crystal; system; method; remark; quadrupole coupling C_Q of ¹⁷O [MHz]
amorphous InGaO_x (In/Ga = 2/1); O atom (bonded to 1 In and 2 Ga at 1.82 to 2.14 Å), sample 5, generated by quenching, no defect introduced; HSE06 on r²SCAN geometries; "such values missed their lab check; a learned potential made the glass; the sign means little, as η is near 1"; 4.42
In-Ga-Zn oxide (amorphous, 1:2:1 metal atomic ratio); "O atom (bonded to 1 In and 2 Ga; 2.61 Å from the defect) at an O vacancy (charge +2; the missing O was bonded to 1 In, 1 Ga and 2 Zn; nearest metals Ga at 2.5 Å, In at 2.6 Å, Zn at 2.6 Å, Zn at 3.4 Å and Ga at 3.5 Å)"; HSE06 on r²SCAN geometries; "such values missed their lab check; a learned potential made the glass"; 5.17
In-Ga-Zn oxide (amorphous, 1:4:1 metal atomic ratio); "O atom (bonded to 1 In and 3 Ga; 3.07 Å from the defect) at an O vacancy holding one H (charge +1; as H on metal; the missing O was bonded to 1 In, 1 Ga and 1 Zn; nearest metals Ga at 1.9 Å, In at 2.1 Å, Zn at 2.2 Å, Ga at 3.5 Å and Zn at 3.6 Å)"; HSE06 on r²SCAN geometries; "such values missed their lab check; a learned potential made the glass"; 3.01
In-Ga-Zn oxide (amorphous, 3:1:1 metal atomic ratio); "O atom (bonded to 2 In and 1 Ga; 2.59 Å from the defect) at interstitial H (charge -1; as H on metal; nearest metals In at 1.8 Å, In at 2.3 Å, In at 2.7 Å, In at 3.0 Å and Ga at 3.2 Å)"; LAK on r²SCAN geometries; "such values missed their lab check; a learned potential made the glass; usually not the lowest form at this charge"; 4.99